First-principles data

- IrPd2Te6 (space group P-31m), (10-10) surface, 6.2 Å film: HSE06 (remark: doubtful: it includes the strain energy of another functional's geometry) surface energy per unit area 0.6 J/m²
- intermetallic BaPt4In6 (100) (space group I-42m, tetragonal), d_slab = 10.6 Å: r2SCAN computed band-gap energy 0.0 eV
- Ni6InSb (nickel indium antimonide) (space group P-6m2, hexagonal), neutral In_Ni defect (site 2 of 2), simulation box of 24 atoms: r2SCAN average outward relaxation of the first-neighbor shell around the defect 0.067 angstrom, largest displacement magnitude among host-lattice atoms 0.205 angstrom
- intermetallic PdNiIn4 (space group Fmmm, orthorhombic), Zn_In defect, 1 in every 16 substituted: MS-B86bl density of states within about 0.4 eV of the Fermi energy 0.433 states/eV per atom
- Mg2CdZnSe4 (space group P3m1), (11-20) surface, 10.4 Å film: mBEEF valence band maximum below the vacuum level 6.3 eV
- V2SnO6 (vanadium tin oxide) (space group P-31m, trigonal), (11-20) face, d_slab = 7.3 Å: PBEsol surface energy per unit area 0.6 J/m²
- NbMo4SSe9 (space group Cm, monoclinic): r2SCAN+D3(BJ) average volume per atom 20 Å³/atom
- intermetallic LaZn2In (001) (space group Pmma, orthorhombic), d_slab = 15.3 Å: GAM density of states within about 0.2 eV of the Fermi energy 0.556 states/eV per atom
- W2ReS4Se2 (space group Cm), sheet, 2 layers: rVV10 (remark: doubtful) work function Φ 4.3 eV
- CdSn2As2 (cadmium tin arsenide) (space group R-3m, rhombohedral), Mg_Cd defect, Mg doping level: 25%: r2SCAN density of states within about 0.4 eV of the Fermi energy 0.255 states/eV per atom
- WSi4C5 (space group R3m, rhombohedral), Nb_W defect, 1 in every 4 substituted: r2SCAN lattice parameter a 3.101 angstrom, lattice constant c 39.43 angstrom, avg. dopant–NN distance (4 neighbors) 2.145 angstrom, relative change in mean atomic volume 0.661 %
- In7NP3As3 (space group Imm2), neutral In vacancy (site 6 of 7), 28-atom cell, from the pure elements: HSE06 (remark: doubtful: it includes the strain energy of another functional's geometry) ΔEf 4.3 eV
- intermetallic Ir2Rh (001) (space group Immm, orthorhombic), d_slab = 12.1 Å: LDA work function Φ 4.9 eV
- LaFeCN (space group P4/nmm, tetragonal), Mn_Fe defect, 1 in every 8 substituted: r2SCAN (remark: doubtful: the cells may be in different spin or electronic states, so their differences needn't come from the stated change) ΔE_sub -1.7 eV
- VMnCoSi (vanadium manganese cobalt silicide) (space group F-43m, cubic), (110) face, d_slab = 7.9 Å: PBEsol net spin moment 0.0 μ_B/atom
- CrB-type SrGe (space group Cmcm): r2SCAN density of states within about 0.4 eV of the Fermi energy 0.335 states/eV per atom